When the Al(111)/wz-Al0.67Sc0.33N(0001)/Al(111) heterostructure under short-circuit conditions (8 cation planes thick, ordered alloy with zigzag chains of the rarer cation, fcc Al strained to fit the film, abrupt single-domain model, with 1/3 H added for each outermost cation at its top interface, at the top electrode) is calculated with RPBE on r2SCAN+rVV10 geometries (remark: the same calculation in r2SCAN+rVV10 missed its lab check; an electrode reconstructed; includes any change in the interface's bonding), the n-type SBH difference between polarization states (away from minus toward the electrode) is 0.11 eV.
When gaseous Ru(allyl)Br(CO) (name: (allyl)bromo(carbonyl)ruthenium) is calculated with ωB97M-V without VV10//ωB97X-D3(BJ) (remark: not checked against measurements), the α_iso (static, electronic) is 16.3 Å³.
When Al in place of Hf at the 180° domain wall on (010) in polar orthorhombic (Pca21) Hf0.5Zr0.5O2 (with the tetragonal pattern reversed and the polar layers in register, which is locally Pbca, cations ordered in planes that alternate along c, at +1% biaxial strain across the polar axis, charge -1, defect at (0, 0, 0) of the non-polar parent's cell, one defect per 53 Å² of wall, wall moving with oxygen crossing the cation plane) is calculated with HSE06 on r2SCAN+rVV10 geometries (remark: not checked against measurements; uncorrected for its images' field, which can attract the wall), the activation energy for the domain wall to step through the defect (easier direction) is 0.720 eV, the domain-wall step barrier through the defect, harder direction is 1.041 eV, the Ea for domain-wall motion past the defect (overall, easy direction) is 1.263 eV and the overall barrier to wall passage through the defect, higher-barrier direction is 1.265 eV.
When the N-F pair (N_O–F_O) in polar orthorhombic hafnium dioxide (Pca21, no. 29) (charge +2, at a 3-fold site of O, C1 symmetry, local vibrational mode: the only one) is calculated with PBEsol at r2SCAN's lattice (remark: its lab check passed, but had no case like this; may lie within the host's longitudinal optical band), the harmonic vibrational frequency is 798 cm-1.
We ran HSE06//r2SCAN+rVV10 on wurtzite-type ZnO(0001) after fluorination to 5.6 bridge-bonded F nm⁻² and subsequent adsorption of 1.8 HF nm⁻² (surface unit cell of 1.08 nm²) (remark: a rebuilt layer, which a real surface needn't reach; the polar slab has an unscreened field) and found that its highest occupied state of the slab's upper half relative to the vacuum level is -7.18 eV and its CBM of the slab's upper half vs. vacuum is -4.26 eV.
When gaseous PtCl3 (name: platinum trichloride) is calculated with CCSD(T)//ωB97X-D3(BJ) (remark: not checked against measurements), the ionization energy without geometry relaxation is 10.31 eV, the IP_ad is 9.86 eV, the VEA is 4.07 eV, the EA (adiabatic) is 4.24 eV and the vertical detachment energy of the anion is 4.35 eV.
When an O vacancy (V_O) in monoclinic zirconium oxide (charge -1, spin 1/2, on the O site with 4 Zr at a mean 2.21 Å, about C1 symmetry, nucleus: Zr with 6 O at 2.03 to 2.32 Å, 3.31 Å from the atom with the most spin) is calculated with r2SCAN on HSE06 geometries (remark: not checked against measurements; the sign means little, as η is near 1), the quadrupolar coupling constant of ⁹¹Zr is -23.5 MHz.
We ran RPA@PBEsol//r2SCAN+rVV10 on SiMe3Cl adsorbed on bare Ru(0001) (coverage 0.99 per nm², intact) (remark: not checked against measurements; at best metastable, as a reacted form is lower in r2SCAN+rVV10) and found that its ΔE_ads (negative means binding) is -0.52 eV.
We ran DFT (LDA) on the tetragonal (P42/nmc) phase of ZrO2 doped with Ba on 3.12% of cation sites, with 1.56% of the O sites vacant for charge compensation (on a (111) polar-phase template at -1% epitaxial strain, in its own energetically favored orientation, one Zr31BaO63 quasirandom configuration) (remark: the same calculation in r2SCAN+rVV10 missed its lab check; linear only in small fields) and found that its tr(ε^S)/3 (static, relative) is 48.9, its static κ normal to the film at fixed strain, fourfold axis about 55° off the film normal is 63.4, its smallest principal component of the clamped static dielectric tensor is 22.8, its median principal value of the static relative permittivity tensor, constant strain is 42.8 and its highest principal static relative permittivity at constant strain is 81.1.
We ran DFT-r2SCAN on an In atom (bonded to 6 O; 3.77 Å from the defect) at an O vacancy holding one H (charge -1; as H on metal; the missing O was bonded to 1 In, 1 Ga and 1 Zn; nearest metals Ga at 1.4 Å, In at 1.7 Å, Zn at 2.2 Å, Zn at 3.3 Å and In at 3.5 Å) in a-InGaZnO4 (remark: such values missed their lab check, which had only other elements; a learned potential made the glass; metals trap two of the electrons, and in HSE06 such forms are almost never as stable as charge +1) and found that its ¹¹⁵In quadrupole coupling C_Q (eQV_zz/h) is -260 MHz and its ηQ is 0.79.
When gaseous AlF3(C2H4)⁺ (doublet, in loosely held pieces, cation of: (ethylene)trifluoroaluminium) is calculated with ωB97X-D3(BJ), the closest Al-F distance is 1.614 angstrom and the closest Al-C distance is 3.426 angstrom.
We ran harmonic transition-state theory on optB88-vdW//rev-vdW-DF2 on the reaction CH3CH(CH3)NC(CH3)(O)NC(CH3)CH3* → CH3CH(CH3)NC(CH3)O* + CH3C(CH3)N* on Co(0001) (remark: the same calculation in rev-vdW-DF2 missed its lab check on barriers) and found that its 200 °C forward rate constant, log10(k/s⁻¹) is 10.0, its 300 °C forward rate constant, log10(k/s⁻¹) is 10.3, its 400 °C forward rate constant, log10(k/s⁻¹) is 10.5 and its log10 of the site-normalized backward rate constant in s⁻¹ at unit coverages, 300 °C is -7.1.